At the MACE-MPA-0 (machine-learned potential) level, In2BNP2 in Cm (-2.25% uniaxial strain along [001], other dimensions held) shows a ΔE vs. the undeformed cell of 2.905 meV atom⁻¹ and a uniaxial stress (tension positive) of -2.421 GPa. According to r2SCAN, cubic VIr2Ga in #225 has an enthalpy of formation of -0.47 eV/atom. According to PBEsol, tetragonal LiSrSb in #129 has a bulk modulus K of 36 GPa. According to PET-OMat-S (machine-learned potential), cubic TaRhRuCu in #216 has an enthalpy of formation of -0.25 eV/atom.